Simulation summary

## SnSiO$_{3}$ (#13)
HSE06 results
calculated band gap: 3.45 eV

## Ba$_{2}$TaN$_{3}$ (#15)
HSE06 results
calculated band gap: 2.98 eV

## MgHfIr2 (Fm-3m)
GGA-PBEsol results
magnetic moment: 0.00 μB per atom

## SrPr$_{7}$Nb$_{8}$O$_{32}$ (#5)
r²SCAN results
density: 5.86 g/cm³
energy above competing phases: 29 meV/atom
states at Fermi level: 0.31 per eV per atom

## Ta$_{3}$Zn$_{3}$C (#227)
r²SCAN results
volume: 14.2 Å³ per atom

## tetradymite-type Sb$_{2}$Te$_{2}$Se
optB86b-vdW results
formation energy: -0.18 eV per atom

## Ag$_{2}$Al$_{5}$ (#166)
r²SCAN results
volume: 16.3 Å³ per atom

## La24ZrTi11O60 (Pm)
r²SCAN results
magnetic moment: 0.00 μB per atom